DFT results

Task: estimate the DFT (r2SCAN) result for the (010) facet of RuB in Immm, No. 71 (9.8 Å slab).
Answer: mean NN distance 1.935 Å, extent of the slab's atomic coordinates along the surface normal 8.931 Å and smallest interatomic separation 1.722 Å

Q: What does DFT (r2SCAN) give for the (11-20) surface of RbIrTe2 in R-3m (6.2 Å film)?
A: The mean NN distance is 2.878 Å, the extent of the slab's atomic coordinates along the surface normal is 5.465 Å and the smallest interatomic separation is 2.573 Å.

Q: What does rVV10 give for a two-dimensional crystal of MgGeF4 in P1, No. 1 (1-layer)?
A: The mean NN distance is 1.914 Å, the thickness between the outermost atoms is 4.816 Å, the a is 4.825 Å and the lattice constant b is 5.665 Å.

Q: What does DFT (PBEsol) give for a slab model of the (001) surface of SnLa2O (film thickness ~9 Å, plane indexed on the ordered lattice, Pr replacing the outermost La atoms)?
A: The mean NN distance is 2.558 Å, the thickness between the outermost atoms is 6.025 Å and the nearest-neighbor distance between a substituted site and the rest of the film is 2.195 Å.

Task: estimate the DFT (r2SCAN) result for the (110) facet of tetragonal GeP (7.5 Å slab).
Answer: mean NN distance 2.369 Å, extent of the slab's atomic coordinates along the surface normal 5.039 Å and smallest interatomic separation 2.359 Å

Q: What does DFT (r2SCAN) give for the (001) facet of Pt3Hf2 in I4/mmm, No. 139 (7.3 Å slab)?
A: The mean NN distance is 2.792 Å, the extent of the slab's atomic coordinates along the surface normal is 5.886 Å and the smallest interatomic separation is 2.755 Å.

Q: What does DFT (PBEsol) give for the (010) surface of Li2UTe3 in C2/m (12.7 Å film)?
A: The mean NN distance is 2.870 Å, the extent of the slab's atomic coordinates along the surface normal is 11.05 Å and the smallest interatomic separation is 2.788 Å.

Task: estimate the DFT (r2SCAN) result for the (10-10) facet of NiPdF6 in R-3, No. 148 (5.7 Å slab).
Answer: mean NN distance 1.844 Å, extent of the slab's atomic coordinates along the surface normal 6.188 Å and smallest interatomic separation 1.724 Å

Task: estimate the DFT (r2SCAN) result for the (010) facet of Nb11Hf in Cmmm, No. 65 (7.0 Å slab).
Answer: mean NN distance 2.804 Å, extent of the slab's atomic coordinates along the surface normal 4.625 Å and smallest interatomic separation 2.772 Å

Q: What does DFT (PBEsol) give for the (100) facet of HgCu2SiS4 in I-42m, No. 121 (8.1 Å slab)?
A: The mean NN distance is 2.216 Å, the extent of the slab's atomic coordinates along the surface normal is 7.835 Å and the smallest interatomic separation is 2.088 Å.

Q: What does DFT (PBEsol) give for the (100) surface of NpPd2Si2 in I4/mmm (6.0 Å film) (remark: not the ground state)?
A: The mean NN distance is 2.507 Å, the extent of the slab's atomic coordinates along the surface normal is 4.188 Å and the smallest interatomic separation is 2.366 Å.

Q: What does hybrid DFT (HSE06) give for the (100) facet of AuAgFr2Cl6 in I4/mmm, No. 139 (7.2 Å slab)?
A: The mean NN distance is 2.581 Å, the extent of the slab's atomic coordinates along the surface normal is 7.055 Å and the smallest interatomic separation is 2.291 Å.

Q: What does DFT (r2SCAN) give for the (001) facet of Ti2HfSb in Cmcm, No. 63 (5.9 Å slab)?
A: The mean NN distance is 2.774 Å, the extent of the slab's atomic coordinates along the surface normal is 4.284 Å and the smallest interatomic separation is 2.690 Å.

Task: estimate the DFT (PBEsol) result for the (010) facet of CuNiRu in Imm2, No. 44 (9.0 Å slab).
Answer: mean NN distance 2.489 Å, extent of the slab's atomic coordinates along the surface normal 7.278 Å and smallest interatomic separation 2.458 Å

Q: What does DFT (r2SCAN) give for the (001) facet of VTlK2Se4 in I-42m, No. 121 (15.3 Å slab)?
A: The mean NN distance is 2.602 Å, the extent of the slab's atomic coordinates along the surface normal is 14.39 Å and the smallest interatomic separation is 2.241 Å.

Q: What does DFT (r2SCAN) give for the (11-20) facet of LaSeF in P63/mmc, No. 194 (6.3 Å slab)?
A: The mean NN distance is 2.509 Å, the extent of the slab's atomic coordinates along the surface normal is 5.050 Å and the smallest interatomic separation is 2.178 Å.

Task: estimate the DFT (r2SCAN) result for the (001) facet of Sc3GeS2 in Immm, No. 71 (22.3 Å slab).
Answer: mean NN distance 2.630 Å, extent of the slab's atomic coordinates along the surface normal 20.81 Å and smallest interatomic separation 2.549 Å

Task: estimate the DFT (r2SCAN) result for the (100) facet of Co2YBGe in I4mm, No. 107 (5.6 Å slab).
Answer: mean NN distance 2.186 Å, extent of the slab's atomic coordinates along the surface normal 4.216 Å and smallest interatomic separation 1.916 Å

Q: What does DFT (r2SCAN) give for the (11-20) facet of Ti4CP2N in P-3m1, No. 164 (6.3 Å slab)?
A: The mean NN distance is 2.138 Å, the extent of the slab's atomic coordinates along the surface normal is 5.341 Å and the smallest interatomic separation is 2.010 Å.

Task: estimate the DFT (r2SCAN) result for the (010) facet of Zn3Hg2Se4Te in Imm2, No. 44 (4.2 Å slab).
Answer: mean NN distance 2.465 Å, extent of the slab's atomic coordinates along the surface normal 3.053 Å and smallest interatomic separation 2.368 Å

Task: estimate the DFT (r2SCAN) result for the (110) facet of SnAuCa4N2 in Amm2, No. 38 (4.3 Å slab).
Answer: mean NN distance 2.352 Å, extent of the slab's atomic coordinates along the surface normal 2.860 Å and smallest interatomic separation 1.244 Å

Q: What does DFT (r2SCAN) give for the (100) surface of MoPt2 in Immm (9.6 Å film)?
A: The mean NN distance is 2.607 Å, the extent of the slab's atomic coordinates along the surface normal is 8.060 Å and the smallest interatomic separation is 2.413 Å.

Task: estimate the DFT (r2SCAN) result for the (110) facet of CuY3 in P4/mmm, No. 123 (4.9 Å slab).
Answer: mean NN distance 2.862 Å, extent of the slab's atomic coordinates along the surface normal 2.432 Å and smallest interatomic separation 2.738 Å

Q: What does DFT (r2SCAN) give for the (110) facet of orthorhombic PtSi (9.1 Å slab)?
A: The mean NN distance is 2.368 Å, the extent of the slab's atomic coordinates along the surface normal is 8.227 Å and the smallest interatomic separation is 2.306 Å.